Computed values

crystal  system  functional  remark  quadrupole coupling C_Q of ¹⁷O [MHz]  field-gradient asymmetry η
InGaZnO$_{4}$ in a low-density amorphous state at 5.24 g/cm³  O atom (bonded to 1 In, 1 Ga and 1 Zn at 1.83 to 2.02 Å), defect-free, quenched sample 2  r2SCAN  such values missed their lab check; a learned potential made the glass  4.87  0.64